Within LDA, ordered Ge0.5Si2.5N4 (space group Pm) (+2.4% biaxial strain in the (010) plane) is found to have a mean electron mass of 0.76 m_e.
PbSn3Ge4 (space group Amm2) was studied in SevenNet-0 (machine-learned potential), where its energy of formation equals 0.09 eV/atom.